Formula & Functional & Electronic density of states near the Fermi level (within about 0.2 eV) [states/eV per atom] \\
\hline
tetragonal MoB & HSE06 hybrid DFT & 0.276 \\